DFT results

Formula; Symmetry; Case; Theory; Remark; Result
Zn0.375Mg0.625GeP2; I-42d, #122; random substitutional alloy; r2SCAN meta-GGA; -; "mean nearest neighbour distances (Zn–P) 2.40 Å; mean nearest neighbour distances (Mg–P) 2.51 Å"
wurtzite-derived Mg2PN3; -; nitrogen-site silicon, Wyckoff position 8b at (0.14, 0.2, 0.55), most favourable chemical potential limit for the defect; r2SCAN with HSE06 band edges; -; "formation energy with Fermi level at valence band top (charge +3) 4.18 eV; formation energy with Fermi level at valence band top (charge +2) 4.69 eV; formation energy with Fermi level at valence band top (charge +1) 5.95 eV; formation energy with Fermi level at valence band top (charge 0) 7.43 eV; formation energy with Fermi level at valence band top (charge -1) 9.99 eV"
La2Pd2O5; P42/m; interstitial O; DD-RSH-CAM; further charges may be stable; "transition level above valence band (0/-1) 1.85 eV; transition level below conduction band (0/-1) 1.91 eV; transition level above valence band (-1/-2) 2.95 eV; transition level below conduction band (-1/-2) 0.82 eV"
VMoAs2(010) surface; Pmc2_1, #26; As-terminated, with V beneath; r2SCAN meta-GGA; -; work function 4.86 eV
ordered In1.5Ga0.5O3; R-3, #148; vacant oxygen site, at (0.02, 0.2, 0.4), Wyckoff 18f; r2SCAN with HSE06 band edges; further charges may be stable; "transition level above valence band (+2/+1) 2.70 eV; transition level below conduction band (+2/+1) 0.29 eV; transition level above valence band (+1/0) 2.76 eV; transition level below conduction band (+1/0) 0.23 eV"
Ba2ZnN2; I4/mmm; Ba on Zn's site; r2SCAN with HSE06 band edges; -; "zero phonon line (electron capture at charge +1) 0.73 eV; relaxation energy (electron capture at charge +1) 0.36 eV; mean phonon energy (electron capture at charge +1) 43 meV; classical barrier to nonradiative capture (electron capture at charge +1) 0.09 eV; emission peak if radiative (electron capture at charge +1) 0.37 eV; emission width at 300 K (electron capture at charge +1) 0.36 eV"
HfSi1.5Ge0.5; Cmcm, #63; random substitutional alloy; r2SCAN meta-GGA; -; energy of formation -0.53 eV per atom
BN0.929As0.071; P6_3/mmc, #194; random substitutional alloy; r2SCAN+rVV10; The cell didn't keep the structure that is given, since its atoms moved up to 2.0 Å from their sites and it was strained by 18%, so its values are those of a distorted form; volume 11.2 Å³ per atom
Bi2O2(SO4); C2/c, #15; (20-1) facet, O-terminated, with 2 O beneath; r2SCAN meta-GGA; -; outer atoms move out from slab middle (O) -0.19 Å
YbZn2As2; P-3m1; -; r2SCAN meta-GGA; -; calculated band gap 0.00 eV
Ag2ZnP2O7(100) surface; P4_2/mnm, #136; AgO2-terminated, with AgP2O2 beneath, from the bulk band edges; HSE06 hybrid DFT; -; electron affinity 4.04 eV
CaAcAgTe3; P21/m; Ca on Ac's site; r2SCAN+rVV10 with HSE06 band edges; -; "transition level above valence band (0/-1) 0.04 eV; transition level below conduction band (0/-1) 1.44 eV"
PtSnSe; Pca21; Br on Se's site; HSE06 hybrid DFT; further charges may be stable; "transition level above valence band (+1/0) 0.64 eV; transition level below conduction band (+1/0) 0.00 eV"
CrF5(010) surface; Pbcm, #57; terminated by a half layer of F, with F beneath; r2SCAN+U+rVV10; -; calculated gap at face 0.55 eV
Hf2Nb2C3; C2/m, #12; -; r2SCAN meta-GGA; -; energy of formation -0.85 eV per atom
Cu2CdSiS4(103) surface; I-42m, #121; S-terminated, with Si beneath, from the bulk band edges; HSE06 hybrid DFT; -; electron affinity 3.78 eV
polar orthorhombic ZrO2; -; copper interstitial; HSE06 hybrid DFT; further charges may be stable; "transition level above valence band (+3/+2) 0.40 eV; transition level below conduction band (+3/+2) 5.11 eV; transition level above valence band (+2/+1) 2.10 eV; transition level below conduction band (+2/+1) 3.41 eV; transition level above valence band (+1/-1) 4.53 eV; transition level below conduction band (+1/-1) 0.97 eV"
Pd4B; C2/c; (110) surface, ending in Pd over Pd, Pd and B; r2SCAN meta-GGA; -; outer atoms move out from slab middle (Pd) -0.14 Å
CuCrP2Se6; C2; -; r2SCAN+rVV10; -; site moments (Cr) 2.92 μB
Bi6GeSe10(0001) surface; R-3m, #166; Se-terminated, with Bi, Se, Bi, Se, Se, Bi, Se and Ge beneath, from the bulk band edges; r2SCAN+rVV10; -; electron affinity 5.03 eV
CuHg2GaTe4; I-42m, #121; neutral vacant tellurium site, at the Te-rich extreme; r2SCAN+rVV10; ends as Hg on Te's site beside a vacancy of Hg; defect formation energy 1.72 eV
ZrCuSiAs-type LaZnAsO; -; lanthanum-site neodymium, at the chemical potential limit most favorable to the defect; r2SCAN with HSE06 band edges; -; formation energy with Fermi level at valence band top (charge 0) 0.02 eV
Ag2HgSnTe3S; Cm; (11-1) surface, ending in Ag over Te, from the bulk band edges; r2SCAN+rVV10; -; ionization potential 5.27 eV
β-RuP4; P-1; N on P's site, site 2i at 0.27 0.43 0.45, in the growth that favours it most; r2SCAN with HSE06 band edges; further charges may be stable; formation energy with Fermi level in mid gap 1.87 eV